| formula | symmetry | system | theory | remark | result |
|---|---|---|---|---|---|
| single molybdenum adatom on Cu(100) whose surface layer is a quarter Ag | - | - | r2SCAN+rVV10 | this method missed its lab check on metal adatoms; the added element's arrangement is assumed; one such structure, met by chance | adsorption energy relative to the gas-phase atom after incorporation into or restructuring of the surface -3.143 eV |
| amorphous 2:1:1 indium-gallium-zinc oxide | - | O atom (bonded to 2 In and 1 Zn at 2.06 to 2.18 Å), pristine, quenched model 2 | HSE06 on r2SCAN geometries | such values missed their lab check; a learned potential made the glass | ¹⁷O quadrupolar coupling constant C_Q 2.26 MHz |
| RuAl | No. 221 | (5 1̄ 1) surface plane, unreconstructed, vicinal to Al-ended (100), lowest-energy edge termination in PBEsol at midway chemical potentials, whose least coordinated atom is Al with 6 neighbours, stoichiometric | r2SCAN+rVV10 on rescaled PBEsol geometries | not checked against measurements | specific surface energy (chemical potentials midway between the pure elements' limits) 1.98 J m-2 |
| SiO₂ (amorphous, 4.1 surface OH per nm²) | - | C atom (in a molecule with no bond to the surface; bonded to 3 H and Si; one of 3 alike) of intact adsorbed SiMe3(NMe2), surface concentration Γ = 0.69 nm⁻² | HSE06 ΔSCF on r2SCAN+rVV10 geometries | not checked against measurements; one small patch, and a learned potential made the glass; the surface is metastable, as it has a lower form | XPS chemical shift of C 1s with respect to C bonded to 3 H and one Si in gaseous (dimethylamino)trimethylsilane -0.27 eV |
| ferroelectric orthorhombic (Pca2_1) Hf₀.₅Zr₀.₅O₂(001) sandwiched between short-circuited Si-terminated CoSi₂(001) electrodes | - | 12 cation layers thick, ordered alloy, fluorite-type CoSi₂ strained to match the film, abrupt interfaces, single domain, polarization referenced to cubic fluorite | PBEsol with a finer k-mesh on r2SCAN+rVV10 geometries | the same calculation in r2SCAN+rVV10 missed its lab check; the electrode is strained by up to 5.1%; includes any change in the interface's bonding | electron barrier change ΔΦ_n upon polarization switching (away from the electrode minus toward it) 0.00 eV |
| rutile SnO₂ | - | Cu substituting for Sn, minimum-energy configuration at every charge state | DD-r2SCAN | the supercell may bias an open shell's anisotropy; not checked against measurements | lowest eigenvalue of the elastic dipole tensor in charge state -1, with the Fermi level at the VBM (positive for lattice expansion) -9.4 eV; intermediate principal value of the elastic dipole tensor (positive = expansive) for charge state -1, Fermi level at the VBM -6.5 eV; P_1 in the -1 charge state for E_F = E_v (elastic dipole principal values ordered P_1 ≥ P_2 ≥ P_3, positive for dilatation of the crystal) -5.7 eV |
| gas-phase dissociative ionization e⁻ + TiCl2(NMe2)2 → TiCl2(NMe2)⁺ + NMe2 + 2 e⁻ | - | - | r2SCAN-D4//ωB97X-D3(BJ) | not checked against measurements | thermodynamic threshold energy at 0 K 10.56 eV |
| the aqueous cleavage of the Si-Si bond of Si(SiH3)2(OH)-SiH3 (a cluster model of silicon) by water | - | 3 further explicit waters, in pure water, associative path | ωB97M-V/SMD//B3LYP-D4 | this method missed its lab check; the change with temperature is unreliable | largest free energy barrier at 80 °C measured from the reactants or any preceding minimum 114.1 kJ mol⁻¹; lg(k/s⁻¹) per bond from Eyring theory in pure H2O at 80 °C -4.0; largest free energy barrier at 160 °C measured from the reactants or any preceding minimum 127.5 kJ mol⁻¹; lg(k/s⁻¹) per bond from Eyring theory in pure H2O at 160 °C -2.4 |
| interstitial H₂ in amorphous In-Zn-O (In:Zn = 2:1) | - | averaged over sites bordering voids | HISS + transition-state theory with r2SCAN prefactors | a learned potential made the glass; not checked against measurements; only 4 of 8 sites gave a value | log10 of the lowest-energy-barrier H₂ hop rate per second at 100 °C (charge 0) 0.2; log10 of the lowest-energy-barrier H₂ hop rate per second at 250 °C (charge 0) 3.7; log10 of the lowest-energy-barrier H₂ hop rate per second at 400 °C (charge 0) 5.6 |
| polar o-ZrO₂ with 6.25% of the cations replaced by Y and 1.56% of the O sites left vacant as compensation | - | uniform cation-plane-crossing switching path through Pbcm (oxygen crosses), (001) film, ε_biax = -2%, one quasirandom Zr₃₀Y₂O₆₃ cell | LDA | the same calculation in r2SCAN+rVV10 missed its lab check; real films switch at far lower fields | intrinsic E_c from the steepest slope of the path (forward) 17.6 MV/cm; ideal coercive field from the steepest point of the switching energy profile, backward 18.5 MV/cm |
| Ni | No. 225 | N interstitial defect, FM state, most stable position, N 6-fold coordinated to Ni, N chemical potential from N₂(g) | RPBE | this method missed its lab check on heats of solution | solution energy E_sol excluding zero-point energy 1.12 eV; E_sol (with ZPE) 1.15 eV |
| a-Si₃N₄ surface at coverages of 4.3 nm⁻² for NH₂ and 4.3 nm⁻² for NH | - | F atom (bonded to Cl; accepting an H bond from N; one of 3 alike) of intact adsorbed ClF3, surface concentration Γ = 0.86 nm⁻² | PBEsol ΔSCF on r2SCAN+rVV10 geometries | not checked against measurements; one small patch, and a learned potential made the glass; the surface is metastable, as it has a lower form; at best metastable, as a reacted form is lower; less sure, as electrons probably drifted into a level that the hole pulls down | F 1s core-level shift relative to F bonded to Cl in gas-phase ClF₃ (heavy-atom neighbor at 1.71 Å) -4.12 eV |